Calculated properties

1. PdLi2O2 (Immm), (010) slab, 3.8 Å thick: PBEsol mean NN distance 1.925 Å, distance between the top and bottom atomic planes of the slab 1.862 Å, smallest interatomic separation 1.900 Å
2. B2 cobalt aluminide (Pm-3m), (110) slab, 4.0 Å thick: PBEsol mean NN distance 2.452 Å, distance between the top and bottom atomic planes of the slab 2.276 Å, smallest interatomic separation 2.452 Å
3. MnBi (P63/mmc), (10-10) surface, 14.9 Å film: PBE mean NN distance 2.825 Å, distance between the top and bottom atomic planes of the slab 13.64 Å, smallest interatomic separation 2.748 Å
4. RuMo (P-6m2), (11-20) slab, 8.2 Å thick: PBEsol mean NN distance 2.569 Å, distance between the top and bottom atomic planes of the slab 6.593 Å, smallest interatomic separation 2.533 Å
5. rock-salt barium sulfide (Fm-3m), (110) slab, 15.7 Å thick: PBEsol mean NN distance 3.096 Å, distance between the top and bottom atomic planes of the slab 13.25 Å, smallest interatomic separation 3.037 Å
6. lanthanum oxyselenide (La2O2Se) (P-3m1), (11-20) slab, 8.1 Å thick: PBEsol mean NN distance 2.433 Å, distance between the top and bottom atomic planes of the slab 6.370 Å, smallest interatomic separation 2.263 Å
7. MoAl (Cmmm), (100) slab, 9.9 Å thick: PBE mean NN distance 2.655 Å, distance between the top and bottom atomic planes of the slab 8.443 Å, smallest interatomic separation 2.613 Å
8. 2H-tungsten ditelluride (P6_3/mmc), isolated sheet, 4L: rev-vdW-DF2 mean NN distance 2.736 Å, thickness d from the bottommost to the topmost atom 24.80 Å, average interlayer spacing 7.051 Å
9. hcp hafnium (P6_3/mmc), (10-10) slab, 16.4 Å thick: r2SCAN mean NN distance 3.104 Å, distance between the top and bottom atomic planes of the slab 14.55 Å, smallest interatomic separation 3.086 Å
10. CoIrGeSi (P2_1), (001) slab, 14.3 Å thick: PBE mean NN distance 2.350 Å, distance between the top and bottom atomic planes of the slab 13.69 Å, smallest interatomic separation 2.245 Å
11. NiLaSi (I4_1md), (110) slab, 5.8 Å thick: LDA mean NN distance 2.438 Å, distance between the top and bottom atomic planes of the slab 4.211 Å, smallest interatomic separation 2.196 Å
12. aurostibite (gold diantimonide), (001) slab, 6.8 Å thick: PBE mean NN distance 2.752 Å, smallest interatomic separation 2.749 Å